Within r2SCAN+U, MnCr2O8 (#147) (remark: the magnetic order is undecided) is found to have a magnetization M of 0.27 μ_B/atom. Within Boltzmann equation in r2SCAN+U, monoclinic wolframite-type cupric tungstate (#13) is found to have a proportion of κ_lat due to intermode phonon tunnelling at 300 K (Boltzmann transport, r²SCAN+U) of 4.85 % and a mean relative phonon linewidth at 300 K (r2SCAN+U) of 1.8 %. Within r2SCAN, a (110)-oriented Fe4Al3Si surface (#139) is found to have a specific surface energy of 1.71 J m⁻². Within r2SCAN, a (510)-oriented Fe7Ge3 surface (#12) is found to have a work function of 4.61 eV. Li2NiMnTi2O8 (#12) was studied in r2SCAN+U, where its V/N equals 10.2 Å³ per atom. Within r2SCAN, magnesium manganese orthosilicate (#74) is found to have a calculated band gap E_g of 1.04 eV. Ba5Mg4Ag4 (#87) was studied in r2SCAN, where its B_0 equals 25 GPa. a (01-12)-oriented Y2Cu2Se surface (#166) was studied in r2SCAN+D4, where its work function equals 3.37 eV. scheelite-type BaMoO4 (I41/a) was studied in HSE06, on the structure from r2SCAN, of the electrons alone, at long wavelengths, where its n_HSE06 equals 1.807 and its birefringence Δn calculated with HSE06 equals 0.007. Within HSE06+D3, wurtzite-stannite Ag2HgSnSe4 is found to have a magnetization M of 0.00 μ_B/atom. Sc6Zr2O (#12) was studied in r2SCAN, where its enthalpy of formation equals -0.66 eV per atom. Within r2SCAN+rVV10, a (102)-oriented dibarium trisilicate surface (#14) is found to have an ionization energy of 3.93 eV. Within r2SCAN, K2CuNbSe4 (#70) is found to have a modulus of rigidity (G) of 9 GPa and a Young's modulus E of 24 GPa. TlCu2O2 (#74) was studied in r2SCAN, where its magnetization M equals 0.00 μ_B/atom. Within r2SCAN, RbLaS2 (#166) is found to have a B_0 of 40 GPa. GdTa3O9 (P21/m) was studied in Boltzmann equation in the hybrid HSE06 (remark: without scattering by spins), where its ratio of the largest to the smallest principal lattice thermal conductivity at 300 K calculated with the HSE06 hybrid functional equals 2, its κ_L along the lowest-κ_L direction (HSE06, 300 K) equals 3.37 W/(m·K) and its mean phonon thermal conductivity at 300 K from Boltzmann transport with the HSE06 hybrid functional equals 4.66 W/(m·K). Al4SiO8 (#2) (element: O, site: O13) was studied in BSE on r2SCAN, where its redshift of the first oxygen K-edge peak from the conduction band onset by the Bethe-Salpeter equation equals -0.1 eV and its linear dichroism at the O 1s absorption edge equals 1.66 Mb. Within r2SCAN, Gd2GaSbO7 (#74) is found to have a V/N of 12.3 Å³ per atom. NiHf2N2 (I4/mmm) was studied in r2SCAN, where its V/N equals 11.7 Å³ per atom. Within PBEsol, RbY3Te4 (#194) is found to have a B_0 of 43 GPa. Ca2BN (#12) was studied in Boltzmann equation in r2SCAN+rVV10, where its fraction of the phonon thermal conductivity carried by interband tunneling at 300 K (r2SCAN BTE) equals 0.93 % and its r2SCAN BTE mode-averaged phonon linewidth normalized by frequency at 300 K equals 1.23 %. CdIn2GeN4 (#121) was studied in r2SCAN+rVV10, where its modulus of rigidity (G) equals 62 GPa and its Young's modulus E equals 165 GPa. a (041)-oriented CaNiIn2 surface (#63) (no spin) was studied in r2SCAN+rVV10, where its work function equals 3.57 eV. Within G0W0@r2SCAN, Ba2CuSn3 (#69) (start: r²SCAN) is found to have a quasiparticle residue Z_F at the Fermi surface in G₀W₀ starting from r2SCAN of 0.70, a G0W0 band narrowing at the Fermi level (r2SCAN starting point) of 0.00 % and an occupied band width W_occ (G0W0 starting from r²SCAN) of 4.25 eV. HgAs2O6 (P-31m) was studied in G0W0@r2SCAN, where its onset energy of fast electron-initiated impact ionization (G0W0) equals 9.64 eV, its calculated G₀W₀ QP energy gap taken as input to the ionization rates equals 3.06 eV, its hole energy at the onset of rapid impact ionization from G₀W₀ equals 6.3 eV and its one-shot GW lifetime of electrons 15 eV above the bottom of the conduction band equals 3.92 fs. LaFe2P2 (#139) was studied in r2SCAN, where its enthalpy of formation equals -0.92 eV per atom. LaOsGe3 (#107) was studied in r2SCAN, where its hyperbolic bandwidth equals 0.00 eV, its CIELAB chroma equals 4, its lightness L* equals 78, its a* value equals 1, its color coordinate b* equals 4 and its minimum ħω_p over polarizations equals 3.23 eV. Y3C2 (#164) was studied in r2SCAN+rVV10, harmonic, where its r2SCAN minimum phonon frequency ω_min over cell-doubling modes (< 0 if imaginary) equals 18 1/cm, its frequency of the top phonon branch at Γ at the r2SCAN level, ignoring LO-TO splitting equals 543 1/cm, its minimum optical phonon frequency at q = 0 (r2SCAN, imaginary given as negative) equals 80 1/cm, its mean vibrational frequency from the r²SCAN functional equals 260 1/cm, its r2SCAN ZPE equals 48.4 meV/atom and its high-to-low edge ratio of the lowest-lying vibrational band gap at the r2SCAN level (1 if no gap opens) equals 1.32. Within r2SCAN, a (111)-oriented Fe2CoCu surface (#139) is found to have a specific surface energy of 2.47 J m⁻². Within r2SCANh, AgCd2AlS4 (#121) is found to have a calculated direct band gap of 2.51 eV, a calculated band gap in the presence of spin-orbit coupling of 2.45 eV, a D_calc of 4.36 g/cm^3 and a formation energy with respect to competing phases of 0 meV/atom. Within r2SCAN, VSiO4 (#141) is found to have a D_calc of 4.15 g/cm^3, a formation energy with respect to competing phases of 246 meV/atom and a crystal binding energy relative to isolated atoms of 6.03 eV per atom. FeSi-type OsSi (P213) was studied in r2SCAN, where its absolute ratio of negative- to positive-Grüneisen mode contributions to thermal expansion at 300 K, calculated with r²SCAN equals 0.00 % and its orientationally averaged coefficient of linear thermal expansion α_L at 300 K from fully quasiharmonic r²SCAN calculations equals 4.4 ×10⁻⁶ K⁻¹.